Calculated properties

PdAu2Zn8 [Imm2] by r2SCAN meta-GGA -> absolute value of eQV_zz/h at the gold nucleus 157 MHz, highest NQR transition frequency for Au 90.2 MHz
CrIrPd2 [P4/mmm] by r2SCAN meta-GGA -> absolute value of eQV_zz/h at the iridium nucleus 67.8 MHz, highest NQR transition frequency for Ir 33.9 MHz, EFG asymmetry (Pd) 0.60
CuAu2InO6 [C2/c] by r²SCAN+U+rVV10 -> absolute value of eQV_zz/h at the gold nucleus 250 MHz, highest NQR transition frequency for Au 130 MHz
Pd3AuBi8 [R-3, No. 148] by r²SCAN+rVV10 -> absolute value of eQV_zz/h at the gold nucleus 7.47 MHz, highest NQR transition frequency for Au 3.74 MHz
SrIr3Cu2 [P6/mmm, No. 191] by r2SCAN meta-GGA -> absolute value of eQV_zz/h at the iridium nucleus 414 MHz, highest NQR transition frequency for Ir 209 MHz
LiPuNS [R-3m, No. 166] by r2SCAN meta-GGA -> absolute value of eQV_zz/h at the nitrogen nucleus 0.307 MHz, highest NQR transition frequency for N 0.255 MHz, Vzz(S) 2.44 ×10²¹ V/m², EFG asymmetry (S) 0.24, absolute value of eQV_zz/h at the sulfur nucleus 4.09 MHz, highest NQR transition frequency for S 2.07 MHz
Cs2BaHgSb2 [Pmc21] by r²SCAN+rVV10 -> absolute value of eQV_zz/h at the mercury nucleus 443 MHz, highest NQR transition frequency for Hg 222 MHz
Ca2IrZnN [P4/mmm, No. 123] by r2SCAN meta-GGA -> absolute value of eQV_zz/h at the iridium nucleus 877 MHz, highest NQR transition frequency for Ir 439 MHz
Sr6ZnN [C2/m] by r²SCAN+rVV10 -> absolute value of eQV_zz/h at the nitrogen nucleus 0.145 MHz, highest NQR transition frequency for N 0.138 MHz
Mg2IrIn3 [P63/mmc] by r2SCAN meta-GGA -> absolute value of eQV_zz/h at the iridium nucleus 155 MHz, highest NQR transition frequency for Ir 77.5 MHz
RbAu2Tl2 [C2/m, No. 12] by r2SCAN meta-GGA -> absolute value of eQV_zz/h at the gold nucleus 279 MHz, highest NQR transition frequency for Au 140 MHz
LaIrAl [Pnma, No. 62] by r2SCAN meta-GGA -> absolute value of eQV_zz/h at the iridium nucleus 391 MHz, highest NQR transition frequency for Ir 195 MHz
Ca2CoRuO6 [P-1] by r²SCAN+U -> absolute value of eQV_zz/h at the cobalt nucleus 148 MHz, highest NQR transition frequency for Co 31.7 MHz, Vzz(Ru) 4.50 ×10²¹ V/m², EFG asymmetry (Ru) 0.39, absolute value of eQV_zz/h at the ruthenium nucleus 50.1 MHz, highest NQR transition frequency for Ru 14.6 MHz
La2Rh3IrSi4 [P-4m2, No. 115] by r2SCAN meta-GGA -> absolute value of eQV_zz/h at the iridium nucleus 141 MHz, highest NQR transition frequency for Ir 70.3 MHz
Mn2Au [I4/mmm, No. 139] by r2SCAN meta-GGA -> absolute value of eQV_zz/h at the gold nucleus 293 MHz, highest NQR transition frequency for Au 146 MHz
VRh6Ir [P4/mmm] by r2SCAN meta-GGA -> absolute value of eQV_zz/h at the iridium nucleus 87.2 MHz, highest NQR transition frequency for Ir 43.6 MHz